First-principles data

| formula | space group | case | theory | remark | result |
|---|---|---|---|---|---|
| Cu$_{2}$ScAlO$_{4}$ | C2/m, No. 12 | uniaxial strain ∥ [010]: +1%, transverse dimensions constant | DFT-PBE | - | calculated minimum direct band gap 2.045 eV |
| KYHf$_{2}$O$_{6}$ | Fm$\bar{3}$m, No. 225 | - | MACE-MPA-0 (machine-learned potential) | - | frequency of the lowest Γ-point optical mode (negative values denote imaginary frequencies) -288.9 cm⁻¹ |
| SbFeO$_{3}$ | R3m, No. 160 | ε_[0001] = +1.5%, uniaxial | DFT-r2SCAN | - | total magnetic moment per atom 0.0 μ_B/atom |
| CaSnPbCl$_{6}$ | P312, No. 149 | +2.4% (0001) biaxial strain | DFT-PBE | - | electron effective mass m* 0.69 m0 |
| ZrNbGe$_{2}$S$_{8}$ | Immm, No. 71 | - | DFT-PBE | - | enthalpy of formation -0.6 eV atom⁻¹ |
| HfMoN2 | P-3m1 | - | DFT-r2SCAN | - | cell volume per atom 11 Å³ per atom |
| ordered MoS$_{0.5}$Se$_{1.5}$ | - | isolated sheet, +3% uniaxial strain along the shortest lattice vector | Stillinger-Weber (force field) | - | energy difference ΔE with respect to the unstrained lattice 8.189 meV atom⁻¹; in-plane uniaxial stress (+ tensile, − compressive) 2.792 N/m |
| NaLiNi6Ge4 | Immm | - | DFT-PBE | - | largest on-site spin moment 0.000 Bohr magnetons |
| AlBN$_{2}$ | P$\bar{6}$m2, No. 187 | - | DFT (LDA) | - | cell volume per atom 12 Å³ per atom |
| BaSrZr$_{2}$O$_{6}$ | R3m, No. 160 | - | DFT-r2SCAN | doubtful: it includes the strain energy of another functional's geometry | enthalpy of formation -3.6 eV atom⁻¹ |
| Ge$_{2}$Bi$_{2}$SeTe$_{4}$ | Cm, No. 8 | - | DFT-PBEsol | - | calculated density 7.002 g/cm^3; mean nearest-neighbour distance 2.849 Å; length of lattice vector a 13.45 Å; b lattice parameter 6.042 Å; c 9.418 Å; conventional unit cell angle β 134.4 ° |
| Zn$_{4}$ZrP$_{2}$As$_{2}$ | P4/mmm, No. 123 | - | LAK | - | calculated E$_{g}$ 0.0 eV |